Within ωB97M-V//ωB97X-D3(BJ), gaseous V(OMe)4⁺ (cation of: tetramethoxovanadium) is found to have a spin multiplicity of the ground state of 1.

Within ωB97M-V//ωB97X-D3(BJ), gaseous Mo(CO)2(PMe3)⁻ (anion of: dicarbonyl(trimethylphosphine)molybdenum) is found to have a spin multiplicity of the ground state of 2.

gaseous ReH2 (name: rhenium dihydride) was studied in ωB97M-V//ωB97X-D3(BJ) (remark: a ground state's spin is unsure), where its spin multiplicity of the ground state equals 6.

gaseous IrMeF3 (name: trifluoro(methyl)iridium) was studied in ωB97M-V//ωB97X-D3(BJ) (remark: a ground state's spin is unsure), where its spin multiplicity of the ground state equals 4.